Formula & Space group & Functional & Result \\
\hline
AgPtO₂ & C2/m & r2SCAN+SOC & VB spin splitting 0.00 meV; VB spin-splitting coefficient α 0.00 eV Å; conduction-band spin splitting 0.00 meV; spin-splitting strength α in the conduction band 0.00 eV Å \\
RbAgPtBr₆ & P312 & r2SCAN+SOC & VB spin splitting 7 meV; conduction-band spin splitting 11 meV \\
K₂CdF₄ & Pbam & r2SCAN+SOC & VB spin splitting 0.00 meV; VB spin-splitting coefficient α 0.00 eV Å; conduction-band spin splitting 0.00 meV; spin-splitting strength α in the conduction band 0.00 eV Å \\
Sn₆NbOF₁₅ & Cc & r2SCAN+SOC & VB spin splitting 1 meV; conduction-band spin splitting 4 meV \\
La₂SF₄ & R-3m & r2SCAN+SOC & VB spin splitting 0.00 meV; VB spin-splitting coefficient α 0.00 eV Å; conduction-band spin splitting 0.00 meV; spin-splitting strength α in the conduction band 0.00 eV Å \\
LaAg5S4 & C2/m & r2SCAN+SOC & VB spin splitting 0.00 meV; VB spin-splitting coefficient α 0.00 eV Å; conduction-band spin splitting 0.00 meV; spin-splitting strength α in the conduction band 0.00 eV Å \\
C₁₃H₈Cl₂N₆O₂ & P-1 & r2SCAN+SOC & VB spin splitting 0.00 meV; VB spin-splitting coefficient α 0.00 eV Å; conduction-band spin splitting 0.00 meV; spin-splitting strength α in the conduction band 0.00 eV Å \\
As2TeSe2 & R-3m & r2SCAN+SOC & VB spin splitting 0.00 meV; VB spin-splitting coefficient α 0.00 eV Å; conduction-band spin splitting 0.00 meV; spin-splitting strength α in the conduction band 0.00 eV Å \\
KAu₃S₂ & P-3m1 & r2SCAN+SOC & VB spin splitting 0.00 meV; VB spin-splitting coefficient α 0.00 eV Å; conduction-band spin splitting 0.00 meV; spin-splitting strength α in the conduction band 0.00 eV Å \\
C₂H₁₀CrN₂O₄ & P2₁2₁2₁ & r2SCAN+SOC & VB spin splitting 0.00 meV; conduction-band spin splitting 2 meV \\
C₁₆H₁₆O₂S & P-1 & r2SCAN+SOC & VB spin splitting 0.00 meV; VB spin-splitting coefficient α 0.00 eV Å; conduction-band spin splitting 0.00 meV; spin-splitting strength α in the conduction band 0.00 eV Å \\
In₃PO₄ & P6₃ & r2SCAN+SOC & VB spin splitting 5 meV; conduction-band spin splitting 2 meV \\